Simulation summary

In2Se [P-3m1], Pb substituting for In, 1 in 18 / DFT (r2SCAN) / substitutional energy 0.26 eV
AlCr$_{6}$P [No. 200], Bi substituting for P ($\mathrm{Bi_{P}}$), 1 in 4 / hybrid DFT (HSE06) / substitutional energy 4.63 eV
diamond cubic tin, substitutional Ir atom ($\mathrm{Ir_{Sn}}$), 1 in 32 / SevenNet-l3i5 (machine-learned potential) / substitutional energy 1.29 eV
rock-salt InP [Fm-3m], Te substituting for P, 1 in 27 / hybrid DFT (HSE06) (remark: doubtful: it includes the strain energy of another functional's geometry) / substitutional energy -0.47 eV
Zn$_{2}$Sr$_{2}$As$_{3}$ [No. 12], Hg substituting for Zn ($\mathrm{Hg_{Zn}}$) (site 1 of 2), 1 in 12 / DFT (r2SCAN) / substitutional energy 0.77 eV
α-tungsten(VI) oxide [No. 129], Re substituting for W ($\mathrm{Re_{W}}$), 1 in 8 / PET-MAD-S 1.6 (machine-learned potential) / substitutional energy 2.27 eV
CdIn2S2Se2 [C2], Pb substituting for In (site 1 of 2), 1 in 10 / hybrid DFT (HSE06) / substitutional energy 1.67 eV
TaPtSSe3 [P3m1], Cl substituting for Se (site 3 of 3), 1 in 12 / rVV10 / substitutional energy 0.02 eV
wolframite-type zinc molybdate, Hg substituting for Zn ($\mathrm{Hg_{Zn}}$), 1 in 4 / DFT (LDA) (remark: doubtful: it includes the strain energy of another functional's geometry) / substitutional energy 3.00 eV
Al$_{3}$Ni$_{2}$Ce [No. 191], K substituting for Ce ($\mathrm{K_{Ce}}$), 1 in 6 / DFT (r2SCAN) / substitutional energy 3.79 eV
PtSSe [P-3m1], In substituting for Pt, 1 in 8 / rSCAN (remark: doubtful: it includes the strain energy of another functional's geometry) / substitutional energy 0.17 eV
VRb$_{2}$Cl$_{4}$Br$_{2}$ [No. 139], Cs substituting for Rb ($\mathrm{Cs_{Rb}}$), 1 in 8 / MACE-MPA-0 (machine-learned potential) / substitutional energy -0.15 eV
ordered Hg$_{0.5}$Zn$_{0.5}$S$_{0.75}$Se$_{0.25}$ [No. 8], Br substituting for Se ($\mathrm{Br_{Se}}$), 1 in 4 / hybrid DFT (HSE06) / substitutional energy 0.93 eV
layered lithium niobite, Na substituting for Nb ($\mathrm{Na_{Nb}}$), 1 in 8 / DFT (r2SCAN) / substitutional energy 3.18 eV
Ta$_{2}$Bi$_{4}$O$_{11}$ [No. 2], S substituting for O ($\mathrm{S_{O}}$) (site 4 of 11), 1 in 22 / hybrid DFT (HSE06) / substitutional energy 2.73 eV
CuBeCsS$_{2}$ [No. 67], Ga substituting for Be ($\mathrm{Ga_{Be}}$), 1 in 8 / PET-OMat-S (machine-learned potential) / substitutional energy 1.20 eV
PdRuGeSi [No. 31], Zn substituting for Si ($\mathrm{Zn_{Si}}$), 1 in 8 / hybrid DFT (HSE06) (remark: doubtful: it includes the strain energy of another functional's geometry) / substitutional energy 1.75 eV
B2 RuTi, As substituting for Ru ($\mathrm{As_{Ru}}$), 1 in 16 / SevenNet-l3i5 (machine-learned potential) / substitutional energy 0.80 eV
hexagonal lithium peroxide, Pb substituting for Li ($\mathrm{Pb_{Li}}$) (site 1 of 2), 1 in 36 / r2SCAN+rVV10 / substitutional energy 5.87 eV
AlCu$_{3}$Ag$_{3}$ [No. 160], Pd substituting for Ag ($\mathrm{Pd_{Ag}}$) (site 3 of 3), 1 in 12 / DFT (r2SCAN) / substitutional energy -0.53 eV
Te (tellurium) [No. 152], substitutional Sn atom ($\mathrm{Sn_{Te}}$), 1 in 27 / PET-OMat-S+D3(BJ) (machine-learned potential) / substitutional energy -0.21 eV
BiInO$_{4}$ [No. 65], N substituting for O ($\mathrm{N_{O}}$) (next to 2 Bi and 1 In), 1 in 16 / DFT (LDA) (remark: doubtful: it includes the strain energy of another functional's geometry) / substitutional energy 4.10 eV
Mo$_{2}$NbSe$_{2}$Te$_{4}$ [No. 156], I substituting for Te ($\mathrm{I_{Te}}$) (site 3 of 4), 1 in 16 / rVV10 / substitutional energy 0.10 eV
ordered PbS$_{0.625}$Se$_{0.375}$ [No. 10], Te substituting for Se ($\mathrm{Te_{Se}}$) (site 1 of 2), 1 in 6 / DFT (r2SCAN) / substitutional energy 0.60 eV